Computed values

1. Al1 N1, vacancy–S defect pair ($\mathrm{V_{Al}}$–$\mathrm{S_{N}}$), charge -1, spin 1/2, about C1 symmetry, nucleus: Al with 4 N at 1.87 to 1.90 Å, 1.87 Å from the atom with the most spin: HSE06 (remark: the isotropic part lacks core polarization) principal ²⁷Al hyperfine value (smallest in size) -26.7 MHz, principal ²⁷Al hyperfine value (middle in size) -30.3 MHz, principal ²⁷Al hyperfine value (largest in size) -31.0 MHz